Formula, System, Theory, Remark, "Et − EV (0/-1, ML WSe₂) [eV]", (0/-1) transition level below the conduction band minimum of monolayer WSe₂ [eV], "ε(0/-1) − E_VBM, a-Al₂O₃ [eV]", (0/-1) charge transition level below the CBM of amorphous Al₂O₃ [eV]
interstitial H near the interface of amorphous Al2O3 on monolayer WSe2, "0.4 Å into the monolayer WSe2 from interface 2, bonded to 1 O at charge +1, bonded to 2 Al at charge -1", HSE06+D3(BJ), one site in one model; a metastable level; its depth differs with its charge; this method missed its lab check, 0.05, 1.70, 2.25, 3.19